hybrid DFT (HSE06) run on CdTi(BO₃)₂ [R3̄] finished: calculated electronic band gap = 4.49 eV
r2SCAN+D4 run on AuSbTe [C2/c] finished: net magnetization = 0.00 μ_B/atom
DFT (r2SCAN) run on AcPa2Pt3P3 [P-6m2] finished: calculated electronic band gap = 0.00 eV
DFT-PBEsol run on AcPd₃ [Pm3̄m] finished: minimum eigenvalue of the electron-phonon resistivity tensor ρe-ph at 300 K = 6.60 μΩ cm, ratio of the largest to the smallest principal resistivity = 1.00, Ziman resistivity ρe-ph at T = 77 K = 1.34 μΩ cm, temperature coefficient of resistivity (TCR) due to electron-phonon scattering at 300 K = 0.35 % per K, Drude transport lifetime τtr at T = 300 K = 33.3 fs, PBEsol plasma energy = 4.72 eV
anisotropic Eliashberg theory in r2SCAN run on RaSr₄ [I4/m] finished: superconducting transition temperature from anisotropic Eliashberg theory with the r2SCAN functional = 0.0 K
hybrid DFT (HSE06) run on KScTe₂ [R3̄m] finished: calculated electronic band gap = 1.56 eV
DFT (r2SCAN) run on NaNi₂S₃ [P3̄m1] finished: formation energy per atom = -0.67 eV per atom
r2SCAN+rVV10 run on Cd2ZnTe3 [Cc] finished: mass density = 5.77 g/cm3, E_compound − E_competing phases = 4 meV/atom, atomisation energy per atom = 2.49 eV per atom